* monoclinic ordered Hf$_{0.5}$Zr$_{0.5}$O$_2$ in P2$_1$/c, #14, (001) face, thickness t = 5.4 Å: PBE theoretical bandgap energy 3.51 eV
* hexagonal-diamond germanium, (10$\bar{1}$1) face, H-passivated thin film, t = 10.9 Å: PBE VBM depth below vacuum 4.44 eV